In3Al3P5Bi (space group Cm) was studied in DFT (PBEsol), where its calculated bandgap equals 0.33 eV.
NaLi3Be2S4 (space group Cm) was studied in PET-MAD-S 1.6 (machine-learned potential), where its mean atomic volume equals 15.7 Å³/atom.
Rb2SnZn2Te4 (space group C2/m) was studied in DFT (r2SCAN), where its mean atomic volume equals 34.5 Å³/atom.
Zn5Se4Te (space group Imm2) was studied in DFT (r2SCAN), where its electron effective mass equals 0.12 m_e.
Within DFT (PBEsol), BaSiP2O8 (space group C2/m) (uniaxial strain ε = -1% along [010]) is found to have a static εr of 8.7.
Within WC, TiTa2Nb3 (space group P4/mmm) (+3% strain along [110], no Poisson relaxation) is found to have an average DOS within approximately ±0.2 eV of the Fermi level of 1.738 states/eV per atom.
Within AM05, Y2BiO2 (space group I4/mmm) (uniaxial strain ε = +1.5% along [100]) is found to have an average DOS within approximately ±0.2 eV of the Fermi level of 0.122 states/eV per atom.
Cu2Al3 (space group P-3m1) (+3.6% shear strain between [11-20] and [0001]) was studied in DFT (r2SCAN), where its average DOS within approximately ±0.2 eV of the Fermi level equals 0.222 states/eV per atom, its elastic strain energy equals 3.836 meV atom⁻¹ and its tangential stress equals 2.141 GPa.